DFT results

| Formula | Space group | Case | Functional | Result |
|---|---|---|---|---|
| SmTiO2N(010) | Pc, No. 7 | - | the study of adsorption in HSE06+D4 (starting from r2SCAN's structures) | E_ads of CO (HSE06+D4) -0.51 eV |
| Cs10Si4Te3 | R3m, No. 160 | - | G₀W₀@r2SCAN (with r2SCAN's spin-orbit coupling added) | theoretical G0W0+SOC direct band gap 2.47 eV; theoretical minimum direct gap minus fundamental gap from G0W0 with spin-orbit coupling 0.12 eV |
| Th3Ni | Cmcm, No. 63 | non-spin-polarized | r²SCAN | compression modulus 68 GPa |
| ZnAlAsTe | P-421m, No. 113 | - | r²SCAN | shear modulus G 33 GPa; Young modulus 84 GPa |
| thortveitite-type Mg2As2O7 | - | - | HSE06 | total magnetic moment per atom 0.00 μ_B/atom |
| Na8Mg2In4SnGeTeSe4S11 | P1 | - | HSE06 | theoretical lowest direct bandgap 0.74 eV; bandgap calculated with spin–orbit coupling (SOC) 0.69 eV |
| KLaTi2Bi2O2 | P4/nmm, No. 129 | - | r2SCAN+rVV10 | ΔHf -1.82 eV per atom |
| BaLa24As23 | I4/mmm, No. 139 | - | r2SCAN+rVV10 | theoretical electronic band gap 0.00 eV |
| CsBiO2 | C2/c, No. 15 | - | r2SCAN+rVV10 | compression modulus 27 GPa |
| Mg2GeSe4 | I-4, No. 82 | - | r2SCAN+rVV10 | crystallographic density Dx 4.02 g/cm3; E_compound − E_competing phases 68 meV atom⁻¹; E_coh 3.57 eV per atom |
| Y4BiSb3 | Pm-3m, No. 221 | - | r²SCAN | ΔHf -1.33 eV per atom |
| AlTi15O32 | P-4m2, No. 115 | - | r2SCAN+U | ΔHf -3.24 eV per atom |